* gaseous SeMe(OtBu)⁻, doublet, anion of: (tert-butoxo)(methyl)selenium: ωB97X-D3(BJ) Se(center)–C(ligand) distance 1.940 angstrom, Se–O distance 2.450 angstrom, angle C-Se-O 80 degrees